Computed values

Compound & Case & Method & Remark & Core-level I 3d5/2 binding energy (from the Fermi level, calibrated to one measured line) [eV] \\
\hline
adsorbate-free Co(0001) & I atom (bonded to Hf, and to 2 Co of the surface; one of 3 alike) of intact adsorbed HfI4, coverage 1.19 per nm² & r²SCAN ΔSCF on r²SCAN+rVV10 geometries & its lab check passed, but had no case like this & 619.99 \\
bare, unpassivated NiSi(010) (space group No. 62, Pnma setting, b shortest) & I atom (in HfI2; bonded to Hf, and to Ni of the surface; one of 2 alike) of reacted HfI4 (split into HfI2 (on Ni and Si), I (on Ni) and I (on Si)), coverage 0.89 per nm² & PBEsol ΔSCF on r²SCAN+rVV10 geometries & its lab check passed, but had no case like this; the thin slab distorts; the surface is metastable, as it has a lower form; other products may be lower & 619.41 \\